Computed values

PBEsol gives Li₂NbO₆Ta in R3 a LiTaO₃–LiNbO₃ mixing energy (R3c endmembers as reference) of 2.601 meV/atom.
PBEsol gives Li₄NbO₁₂Ta₃ in R3 a LiTaO₃–LiNbO₃ mixing energy (R3c endmembers as reference) of 1.301 meV/atom.